Simulation summary

Q: What does r2SCAN+rVV10 give for Co2Si(100) (Pnma) on top of Ca3V2O8(100) (C2/m)?
A: The shortest interatomic distance across the interface is 1.80 Å and the interface dipole potential is 0.611 eV.

Q: What does r2SCAN+rVV10 give for Co2MnSi(110) (Fm-3m) on top of MgAl2O4(110) (Fd-3m)?
A: The shortest interatomic distance across the interface is 1.89 Å and the interface dipole potential is 0.935 eV.

Q: What does r2SCAN+rVV10 give for LaCd(110) (Pm-3m) on top of WO3(001) (P4/nmm), lattice match 2?
A: The shortest interatomic distance across the interface is 2.24 Å and the interface dipole potential is -2.73 eV.

Task: estimate the r2SCAN+rVV10 result for ErAs(100) (Fm-3m) on top of Sb2Se3(101) (Pnma), lattice match 3.
Answer: shortest interatomic distance across the interface 2.89 Å and interface dipole potential -0.525 eV